DFT results

β-Si3N4(0001) with 6.0 NH2 and 6.0 NH per nm², band of the symmetric N-H stretch of weakly hydrogen-bonded NH2 bonded to Si (9 modes per cell), 1.5 nm² cell
functional: rev-vdW-DF2
remark: such values missed their lab check in r2SCAN+rVV10
harmonic wavenumber (intensity-weighted mean): 3393 cm-1

Ir(CH$_2$CHCH$_2$)$_3$/CH$_3$OH thermal ALD process for Ir on Ir(111), doses: 10 Pa for 2 s then 100 Pa for 10 s, with 5 s purges
functional: a mean-field microkinetic model on r2SCAN+rVV10//rev-vdW-DF2 (worse than guessing on published processes)
remark: this model missed its lab check; the precursor already loosens a ligand as it lands; the model has no sink for the precursor's carbon, so any that stays limits growth; unlimited, CVD-like growth from an endless supply of gas, with solid C favoured
net Ir growth per cycle (300 °C): 0.35 atoms/nm²
net Ir growth per cycle (400 °C): 2.4 atoms/nm²

Ti(N(CH3)2)Cp adsorbed on Si-terminated C49-TiSi2(021) (axes a < c < b)
functional: rev-vdW-DF2
remark: some starts fell apart, so it may be short-lived
longest C-C bond length within the adsorbate: 1.43 Å

anatase TiO2 with 1 Ga for Ti and 1 Cl for O in 16 formula units, lowest arrangement found, stress-free, space group P1, the ideal anatase cell's axes a ≤ b
functional: PBEsol on r2SCAN+rVV10 geometries
remark: not checked against measurements
mean Born effective charge of O along a: -3.21 e
mean Born effective charge of O along b: -3.08 e
mean Born effective charge of O along c: -2.77 e
mean Born effective charge of Cl along a: -0.41 e
mean Born effective charge of Cl along b: -1.83 e
mean Born effective charge of Cl along c: -1.15 e

clean W(110) surface, reaction [C3H9O3Si]* + HfCp(NMe2)3 → NMe2* + [C3H9O3Si]Hf(C5H5)(NMe2)2* (HfCp(NMe2)3 = (cyclopentadienyl)tris(dimethylamido)hafnium) at a full inhibitor layer of trimethoxy(phenyl)silane (bound by SiPh(OMe)3 → SiC9H13O3* + ½ H2; 1.3 per nm²), 1.48 nm² supercell
functional: rev-vdW-DF2//r2SCAN+rVV10
remark: not checked against measurements
transition-state energy (relative to the separated reactants): 1.52 eV
activation barrier (from the adsorbed state): 2.56 eV

amorphous oxide with a metal composition of In:Ga:Zn = 1:1:2, O atom (bonded to 2 In, 1 Ga and 1 Zn; 2.84 Å from the defect) at an O vacancy (charge +2; the missing O was bonded to 1 In, 1 Ga and 2 Zn; nearest metals Zn at 2.4 Å, In at 2.5 Å, Zn at 2.7 Å, Zn at 2.9 Å and Ga at 3.0 Å)
functional: r²SCAN
remark: such values missed their lab check; a learned potential made the glass; includes a lasting rearrangement of the glass; the sign means little, as η is near 1
quadrupole coupling C_Q of ¹⁷O: -2.54 MHz
field-gradient asymmetry η: 0.92

amorphous indium gallium oxide with an atomic In:Ga ratio of 1:1, O atom (bonded to 3 Ga; 2.16 Å from the defect) at interstitial H (charge +1; as a hydroxyl; nearest metals In at 2.7 Å, In at 2.7 Å, In at 2.9 Å, Ga at 2.9 Å and In at 3.0 Å)
functional: HSE06 on r2SCAN geometries
remark: such values missed their lab check; a learned potential made the glass
quadrupole coupling C_Q of ¹⁷O: 4.32 MHz

a free-standing (111) film of 5 cation layers cut from polar orthorhombic (Pca21) ZrO2, polar axis c, with 2 × (O replaced by NH) on each face per 46 Å² cell
functional: one-shot HSE06 on r2SCAN+rVV10 orbitals and geometries
remark: not checked against measurements; sensitive to the arrangement of H
change in ionisation energy from the bare film (from the bulk band edge, mean of both faces): -1.27 eV

heterostructure of monolayer WS$_2$ on polar monolayer CuInP$_2$Se$_6$, 2×2/1×1 stack, matching strain applied to the polar layer, its polarization P switched away → toward WS$_2$
functional: rev-vdW-DF2 with spin-orbit coupling
remark: not checked against measurements
change in the mean electrostatic potential at WS2's atoms relative to the polar layer's: 0.312 V

gaseous HfH⁻, triplet, anion of: hafnium monohydride
functional: ωB97X-D3(BJ)
Hirshfeld charge on the Hf atom: -0.70 e
Hirshfeld charge on the H atom: -0.30 e
Hirshfeld spin population on the Hf atom: 1.98
Hirshfeld spin population on the H atom: 0.02

CH$_3$NHCH$_2$* dissociation to CH$_3$NHCH* + H* at the (111) surface of rhodium
functional: rev-vdW-DF2
remark: this method missed its lab check
activation barrier from the adsorbed reactant: 0.44 eV

amorphous Nb$_2$O$_5$ with one added Ru atom, total charge 0, sample mean over the set of cells
functional: DD-PBE0 on r2SCAN geometries
remark: not checked against measurements; a learned potential made the glass
barrier to migrate 10 Å from its lowest site: 2.27 eV

a shorted capacitor of wurtzite Al0.67Sc0.33N (0001) between B-ended TiB2(0001) electrodes, 8 cation planes thick, ordered alloy with zigzag chains of the rarer cation, AlB2-type TiB2 strained to fit the film, abrupt single-domain model, at the interface that the polarization points toward
functional: r2SCAN+rVV10
remark: not checked against measurements; the electrode is strained by up to 6.8%; an electrode reconstructed
areal density of contacts from the film's Al to the electrode's B: 7.2 per nm²
shortest length of contacts from the film's Al to the electrode's B: 2.30 Å
mean length of contacts from the film's Al to the electrode's B: 2.30 Å
areal density of contacts from the film's Sc to the electrode's B: 21.7 per nm²
shortest length of contacts from the film's Sc to the electrode's B: 2.63 Å
mean length of contacts from the film's Sc to the electrode's B: 2.64 Å

La$_2$O$_3$(0001) (hexagonal phase, clean surface), surface O atom (bonded to La, and to Mo of the adsorbate; 1.8 Å above the adsorbate-free surface's top heavy atom) beside the adsorbed product of the step MoO2Cl2 → MoO2Cl* + Cl*, surface concentration Γ = 0.83 nm⁻²
functional: r2SCAN ΔSCF on r2SCAN+rVV10 geometries
remark: its lab check passed, but had no case like this; the substrate's O line converged slowly; the product may have lower forms; a little less sure, as it converged slowly
core-level O 1s binding-energy shift (relative to the substrate's own line): 1.21 eV
final-state (screening) part of the O 1s shift (relative to the substrate's own line): 0.15 eV

dissociation of adsorbed SiClF into adsorbed SiF and adsorbed Cl on the Ru/Si-terminated (110) surface of CsCl-type RuSi
functional: rev-vdW-DF2
Si-Cl distance in the transition state (breaking bond): 2.62 Å
magnitude of the transition state's imaginary frequency (rigid slab): 66 cm-1
net Bader charge on the adsorbate in the transition state: -0.03 e
zero-point correction to the forward barrier: -0.02 eV

MeSH adsorbed on hydroxylated α-Al2O3(0001), with 15.3 bridging OH per nm², coverage 0.73 per nm², intact
functional: r2SCAN+rVV10
shortest hydrogen bond (S-H···O, from the adsorbate's H to the acceptor): 1.95 Å
largest change in S-H bond length on adsorption: 0.020 Å
largest change in S-C bond length on adsorption: 0.005 Å
largest change in C-H bond length on adsorption: 0.002 Å

non-crystalline SiO$_2$ with 4.1 surface OH groups per square nanometer, reaction O-H* + Hf(NMe2)4 → O-Hf(NMe2)3* + HNMe2 (Hf(NMe2)4 = tetrakis(dimethylamido)hafnium) at a full inhibitor layer of 2,2,6,6-tetramethyl-3,5-heptanedione (enol) (bound by Hthd + OH* → C11H19O2* + H2O; 1.4 per nm²), less one molecule per cell,, 1.45 nm² supercell
functional: optB88-vdW//r2SCAN+rVV10
remark: not checked against measurements; one patch of a glass that a learned potential made; other bonds change too; the slab has a lower form
reaction energy (from the separated reactants to the adsorbed products): -3.78 eV
reaction energy (from the separated reactants to the separated products): -1.82 eV

diamond cubic Si (Fd-3m), lithium interstitial defect adjacent to a single vacancy, total magnetic moment 3 μB for q = 0 and 2 μB for q = -1
functional: r²SCAN
remark: the spin is unsure; such barriers missed their lab check, and real ones can be far lower
Marcus capture barrier (electron capture at charge 0): 0.07 eV
Marcus capture barrier (hole capture at charge -1): 0.35 eV

In4AsP3 (P-43m), interstitial Mg, an ordered alloy
functional: r2SCAN+rVV10 with HSE06 band edges + a hydrogenic model with r2SCAN's band mass
remark: a lower state may be missing
transition level above valence band (+2/+1): 1.12 eV
transition level below conduction band (+2/+1): 0.03 eV
transition level above valence band (+1/0): 1.14 eV
transition level below conduction band (+1/0): 0.01 eV

Ag (Fm-3m), unsupported 1.85-nm-thick nanosheet with (100) faces, made, 9 ML thick
functional: RPBE on rescaled r2SCAN geometries
remark: not checked against measurements
excess energy over the bulk crystal (0 K): 0.075 eV/atom
excess energy per nominal surface area (0 K): 0.61 J/m²

reaction Ni(cyclo[C(CHCH3)CHCHCHCH])(EtCp)* → Ni(EtCp)* + cyclo[C(CHCH3)CHCHCHCH]* on Al/Ni-terminated NiAl(110)
functional: RPBE//rev-vdW-DF2
remark: no saddle, as the path falls straight to the products
energy of the proposed path's top above the adsorbed reactant: 0.13 eV

monoclinic HfO2 (P21/c), Pd on Hf's site, net spin 1 μB at charge -1 and 0 μB at charge -2, in a metastable form at charge -2
functional: DD-r2SCAN
remark: a lower electronic state was found; the host also self-traps holes; such values missed their lab check
vertical emission energy if radiative (hole capture at charge -2): 2.73 eV
vertical photoionization energy (hole release from charge -1): 4.95 eV

the reaction AlCpI2* → AlI2* + (Cp)* on Al-terminated Al3Ta(110)
functional: r2SCAN+rVV10//rev-vdW-DF2
remark: the same calculation in rev-vdW-DF2 missed its lab check
activation barrier from the adsorbed reactant: 0.50 eV
energy of the transition state relative to the gas-phase reactant: -2.08 eV

ordered Hf$_{0.5}$Zr$_{0.5}$O$_2$ (Pc), hydrogen interstitial defect, total magnetic moment 0 μB for q = +1 and 1 μB for q = 0
functional: r²SCAN
remark: one charge is never the lowest (negative U); such values missed their lab check
relaxation energy (charge +1, from the geometry of charge 0): 1.17 eV
Huang Rhys factor (charge +1, from the geometry of charge 0): 23
effective phonon energy (charge +1, along the +1/0 configuration coordinate): 46 meV
effective phonon energy (charge 0, along the +1/0 configuration coordinate): 39 meV